Crystal & Case & Theory & Remark & Fermi level, counted upwards from the conduction band minimum, at which the ion takes two electrons and parts into a neutral O vacancy and a distant ion (charge +1) [eV] \\
\hline
Cl on O's site in amorphous Ga-Zn oxide (Ga:Zn = 5:1) & at an O site originally bonded to Ga at 1.87 Å, Ga at 1.93 Å, Ga at 1.95 Å & DD-PBE0 & a learned potential made the glass; not checked against measurements; one site in one model; includes a lasting rearrangement of the glass & -0.94 \\
F dopant at the O site of amorphous Ga-Zn-O with cation ratio Ga:Zn = 2:1 & on a threefold-coordinated O site with Ga neighbors at 1.87, 1.90 and 1.94 Å in the pristine host & HSE06 (relaxed in HSE06) & a learned potential made the glass; not checked against measurements; one site in one model & -0.01 \\
F dopant at the O site of amorphous In-Zn-O with cation ratio In:Zn = 1:1 & first coordination shell of the O site before defect formation: Zn 1.96 Å, In 2.09 Å, In 2.14 Å, Zn 2.22 Å & r2SCAN meta-GGA & a learned potential made the glass; not checked against measurements; one site in one model & 0.96 \\
O-site Cl dopant in low-density a-InGaZnO4 (5.24 g/cc) & at an O position whose bonds measured 1.81 and 1.86 Å to Ga and 2.00 Å to Zn before the defect was introduced & DD-PBE0 & a learned potential made the glass; not checked against measurements; one site in one model; a lower form exists & -0.05 \\
Cl_O in amorphous In-Ga-Zn-O (In:Ga:Zn = 3:2:1) & at an O position whose bonds measured 1.86 and 1.95 Å to Ga and 2.15 Å to In before the defect was introduced & r2SCAN meta-GGA & a learned potential made the glass; not checked against measurements; one site in one model; includes a lasting rearrangement of the glass & 1.17 \\
F on O's site in amorphous In-Ga oxide (In:Ga = 1:1) & at an O site originally bonded to Ga at 1.82 Å, Ga at 2.01 Å, In at 2.16 Å, In at 2.20 Å & DD-PBE0 & a learned potential made the glass; not checked against measurements; one site in one model & 0.12 \\
F dopant at the O site of amorphous In-Zn-O with cation ratio In:Zn = 1:2 & mean of the values at the individual sites & DD-PBE0 & a learned potential made the glass; not checked against measurements; some of the neutral vacancies are shallow in r2SCAN, and may ionise in a larger cell & 0.41 \\
Cl dopant at the O site of amorphous In-Ga-O with cation ratio In:Ga = 2:1 & first coordination shell of the O site before defect formation: Ga 1.85 Å, In 2.17 Å, In 2.18 Å, Ga 2.23 Å & HISS & a learned potential made the glass; not checked against measurements; one site in one model & 0.07 \\
F_O in amorphous In-Ga-Zn-O (In:Ga:Zn = 1:2:1) & on a threefold-coordinated O site with Ga neighbors at 1.82, 1.85 and 2.09 Å in the pristine host & HISS & a learned potential made the glass; not checked against measurements; one site in one model & -0.02 \\